According to RPBE//rev-vdW-DF2, N₂O on Cl-precovered Ir(111) (7.8 Cl/nm²) (cell cross-section 1.03 nm^2) (remark: the search may have missed a lower arrangement of the layer; a rough estimate, and no saddle) has an adlayer penetration energy, referenced to the gas-phase molecule of 0.69 eV.